r2SCAN meta-GGA gives Pd12AuB4 (space group Im-3) a minimum palladium–boron bond distance d_min of 2.10 angstrom and a minimum palladium–gold bond distance d_min of 2.85 angstrom.
r2SCAN meta-GGA predicts that Sc2CuGa (space group Fm-3m) has a minimum scandium–copper bond distance d_min of 2.85 angstrom and a minimum scandium–gallium bond distance d_min of 2.85 angstrom.
r2SCAN meta-GGA gives Ba2Pt3RhO12 (space group R-3m) a minimum rhodium–oxygen bond distance d_min of 1.93 angstrom, a minimum platinum–oxygen bond distance d_min of 1.96 angstrom and a minimum barium–oxygen bond distance d_min of 2.87 angstrom.
r2SCAN+U predicts that Na2CaNpO4 (space group P2/m) has a minimum neptunium–oxygen bond distance d_min of 2.19 angstrom, a minimum calcium–oxygen bond distance d_min of 2.36 angstrom and a minimum sodium–oxygen bond distance d_min of 2.44 angstrom.
r2SCAN+rVV10 predicts that C5H5CuIN3O2 (space group P21/c) has a minimum copper–iodine bond distance d_min of 2.60 angstrom.
r2SCAN+U predicts that RbBaCrO4 (space group Pnma) has a minimum chromium–oxygen bond distance d_min of 1.69 angstrom, a minimum barium–oxygen bond distance d_min of 2.72 angstrom and a minimum rubidium–oxygen bond distance d_min of 2.84 angstrom.
r2SCAN meta-GGA gives Ca3Dy2UN6 (space group C2/m) a minimum uranium–nitrogen bond distance d_min of 2.21 angstrom, a minimum dysprosium–nitrogen bond distance d_min of 2.41 angstrom and a minimum calcium–nitrogen bond distance d_min of 2.50 angstrom.
r2SCAN meta-GGA gives Y4Mg3Mn2 (space group P2/m) a shortest Mn–Mn distance of 2.71 angstrom, a minimum magnesium–manganese bond distance d_min of 2.97 angstrom, a minimum yttrium–manganese bond distance d_min of 2.99 angstrom and a shortest Mg–Mg distance of 3.13 angstrom.
r2SCAN meta-GGA predicts that Y3Au2Zn4 (space group C2/m) has a shortest Zn–Zn distance of 2.50 angstrom, a minimum gold–zinc bond distance d_min of 2.61 angstrom and a minimum yttrium–gold bond distance d_min of 3.08 angstrom.
r2SCAN+U gives KNaCe2Br8 (space group P2/m) a minimum cerium–bromine bond distance d_min of 2.86 angstrom, a minimum sodium–bromine bond distance d_min of 2.94 angstrom and a minimum potassium–bromine bond distance d_min of 3.19 angstrom.
r2SCAN meta-GGA predicts that La3NiIn5 (space group P-62m) has a minimum nickel–indium bond distance d_min of 2.94 angstrom, a minimum lanthanum–nickel bond distance d_min of 2.97 angstrom and a shortest In–In distance of 3.03 angstrom.
r2SCAN meta-GGA predicts that Bi4MgO8 (space group P1) has a minimum magnesium–oxygen bond distance d_min of 1.98 angstrom and a minimum bismuth–oxygen bond distance d_min of 2.06 angstrom.
r2SCAN meta-GGA gives Rb3Eu(BO3)2 (space group Pnnm) a minimum boron–oxygen bond distance d_min of 1.39 angstrom, a minimum europium–oxygen bond distance d_min of 2.34 angstrom and a minimum rubidium–oxygen bond distance d_min of 2.83 angstrom.
r2SCAN meta-GGA predicts that Tl4Pa3SbO12 (space group Im-3m) has a minimum antimony–oxygen bond distance d_min of 2.04 angstrom, a minimum protactinium–oxygen bond distance d_min of 2.15 angstrom and a minimum thallium–oxygen bond distance d_min of 3.04 angstrom.
r2SCAN+U gives CoTiF6 (space group R-3) a minimum titanium–fluorine bond distance d_min of 1.88 angstrom and a minimum cobalt–fluorine bond distance d_min of 2.03 angstrom.
r2SCAN+rVV10 gives RbYHgTe3 (space group Cmcm) a minimum mercury–tellurium bond distance d_min of 2.79 angstrom, a minimum yttrium–tellurium bond distance d_min of 3.11 angstrom and a minimum rubidium–tellurium bond distance d_min of 3.67 angstrom.
r2SCAN meta-GGA gives LaPdPtSb2 (space group P4/nmm) a minimum platinum–antimony bond distance d_min of 2.62 angstrom, a minimum palladium–antimony bond distance d_min of 2.70 angstrom and a minimum lanthanum–palladium bond distance d_min of 3.44 angstrom.
r2SCAN+U+rVV10 gives Cs3Fe2Cl8 (space group C2/m) a minimum iron–chlorine bond distance d_min of 2.25 angstrom and a minimum cesium–chlorine bond distance d_min of 3.39 angstrom.
r2SCAN meta-GGA gives Co4SnSe8 (space group F-43m) a minimum cobalt–selenium bond distance d_min of 2.34 angstrom and a minimum tin–selenium bond distance d_min of 2.55 angstrom.
r2SCAN meta-GGA gives MgAg (space group Pnma) a minimum magnesium–silver bond distance d_min of 2.83 angstrom.
r2SCAN meta-GGA gives DyNi2Si2 (space group I4/mmm) a minimum nickel–silicon bond distance d_min of 2.29 angstrom and a minimum dysprosium–silicon bond distance d_min of 3.04 angstrom.
r2SCAN meta-GGA gives AlIrO4 (space group Cmmm) a minimum aluminum–oxygen bond distance d_min of 1.90 angstrom and a minimum iridium–oxygen bond distance d_min of 1.93 angstrom.
r2SCAN meta-GGA gives Ba2Ag3In (space group Cm) a minimum silver–indium bond distance d_min of 2.90 angstrom, a shortest Ag–Ag distance of 2.94 angstrom and a minimum barium–silver bond distance d_min of 3.40 angstrom.
r2SCAN meta-GGA predicts that YHfZn2 (space group P4/mmm) has a minimum hafnium–zinc bond distance d_min of 2.84 angstrom and a minimum yttrium–zinc bond distance d_min of 3.08 angstrom.